Calculated properties

WCo2Ni (space group P4/mmm), neutral Co vacancy, 32-atom cell, from the pure elements by GGA-PBEsol → formation energy 2.2 eV
Ba3ZrTa2O9 (space group P4/mmm, tetragonal), Cl(O) defect (site 2 of 4), on 1 of 18 sublattice sites by r²SCAN → density of states within about 0.4 eV of the Fermi level 0.216 states/eV per atom
Cd3ZnSe4 (space group I-42m) by PET-OMat-S (machine-learned potential) → shear modulus (Hill average) 18.02 GPa, Young's modulus (Hill average) 47.84 GPa, elastic constant C11 60.85 GPa, elastic constant C12 38.78 GPa, elastic constant C13 39.01 GPa, elastic constant C33 60.76 GPa
La3Pd6Zn2Al (space group P-3m1) by HSEsol → density of states within about 0.4 eV of the Fermi level 0.404 states/eV per atom
NbFeB4 (space group P6/mmm), Ru substituting for Fe, 1 in 4 by HSE (remark: doubtful: it includes the strain energy of another functional's geometry) → substitution energy -0.6 eV
K3Ag3Sb2 (space group R-3m, rhombohedral), neutral V(Ag) defect, relative to the pure elements, supercell of 32 atoms by r²SCAN → formation energy 1.0 eV
CaPuO4 (space group R-3m, rhombohedral) by r²SCAN (remark: doubtful) → density of states within about 0.4 eV of the Fermi level 0.472 states/eV per atom, spin polarisation near the Fermi level 99.98 %
ScHfZn2 (space group Fm-3m), (110) surface, 9.3 Å film by r²SCAN+SOC → density of states within about 0.2 eV of the Fermi level 0.894 states/eV per atom
MoIrRh3Ni3 (space group P-4m2, tetragonal) by PBEsol+DMFT → largest lasting moment of a d shell in the paramagnet 0.198 μB, largest instantaneous moment of a d shell 1.795 μB, mass enhancement of the quasiparticles 1.336
MgPt2Zn2Ga2 (space group R-3m, rhombohedral), neutral V(Ga) defect, supercell of 28 atoms by HSE → density of states within about 0.4 eV of the Fermi level 0.260 states/eV per atom
Sc6PtSe2 (space group P-62m, hexagonal), neutral Pt(Sc) defect (4-fold site), supercell of 27 atoms by GGA-PBEsol → density of states within about 0.4 eV of the Fermi level 0.936 states/eV per atom
MgCdO2(010) slab (space group Pmmn, orthorhombic), slab thickness = 9.0 Å by HSE → electron affinity 3.0 eV
CsKNaP (space group P-3m1, trigonal), neutral V(K) defect, relative to the pure elements, supercell of 32 atoms by mBEEF (remark: doubtful: it includes the strain energy of another functional's geometry) → formation energy 1.2 eV
Mo2CSi (space group P-6m2, hexagonal) by vdW-DF3-opt2 → density of states within about 0.4 eV of the Fermi level 0.493 states/eV per atom
SrRh2Al2(100) slab (space group P4/nmm, tetragonal), slab thickness = 6.5 Å by GGA-PBEsol → surface energy 1.4 J/m2
La3Pd3PtGa4 (space group Imm2, orthorhombic) by HSE → formation energy -1.0 eV/atom
In3AlAs2Sb2 (space group P1, triclinic), neutral V(In) defect (site 1 of 3), relative to the pure elements, supercell of 32 atoms by mBEEF (remark: doubtful: it includes the strain energy of another functional's geometry) → formation energy 2.8 eV
TlZnCl3 (space group Cc, monoclinic), neutral Zn(Tl) defect, supercell of 30 atoms by r²SCAN+rVV10 (remark: doubtful: it relaxed to a cell whose proportions differ from the given one's by over 8%) → calculated widest gap near the Fermi level 2.064 eV, calculated gap between filled and empty levels 1.401 eV
Hg3ZnS4(010) slab (space group Cm, monoclinic), slab thickness = 8.1 Å by r²SCAN → calculated smallest direct gap 1.311 eV
SrCuBiS3(010) slab (space group P21/m, monoclinic), slab thickness = 7.9 Å by vdW-DF2 → electron affinity 3.6 eV
ZrTi3N2 (space group Amm2, orthorhombic), neutral V(N) defect (next to 5 Ti and 1 Zr), relative to the pure elements, supercell of 24 atoms by MACE-MPA-0 (machine-learned potential) → formation energy 4.1 eV
CrIr8 (space group I4/mmm) by r²SCAN+rVV10+SOC → density of states within about 0.4 eV of the Fermi level 0.819 states/eV per atom
D019 WIr3, Zn(Ir) defect, on 1 of 18 sublattice sites by r²SCAN → density of states within about 0.4 eV of the Fermi level 0.548 states/eV per atom
HfNbC (space group Cm, monoclinic) by GGA-PBEsol → density of states within about 0.4 eV of the Fermi level 0.677 states/eV per atom, highest zone-centre vibration of the computed cell 644.1 cm⁻¹